Simulation summary

Compound	Case	Theory	Remark	Elastic constant C11 [GPa]	Elastic constant C12 [GPa]	Elastic constant C13 [GPa]	Elastic constant C33 [GPa]	Elastic constant C44 [GPa]
wurtzite AlN with 33.3% Y on the cation sublattice	(0001) film, +2% biaxial strain, one Al$_{32}$Y$_{16}$N$_{48}$ SQS, single-domain	GGA-PBEsol	not checked against measurements	232	119	113	189	85